Calculated properties

Q: What does DFT (PBEsol) give for C diffusion along the coincidence interface of Ir(111) with TiN(001) (matched at 16:11 surface cells, rotated by 4.3°, TiN strained by 3.6% and 0.3%) (remark: the same calculation in r2SCAN missed its lab check; an idealized interface)?
A: The E(substitutional C) − E(most stable C state there) is 2.08 eV and the energy of interstitial C above the most favourable C configuration there is 0.00 eV.